Q: What does transition-state theory on r2SCAN+rVV10 give for the reaction [CH3O3S]* + MoO2Cl2 → Cl* + [CH3O3S]MoO2Cl* at a full inhibitor layer of methanesulfonic acid (bound by MeSO3H → CH3SO3* + ½ H2; 5.6 per nm²) on pristine TiN(100) (10 Pa gas pressure, 1.78 nm² cell) (remark: not checked against measurements; from a constrained structure, not a true saddle; with estimated vibrations)?
A: The log10 of the reaction probability per surface collision at 400 °C is -36.6.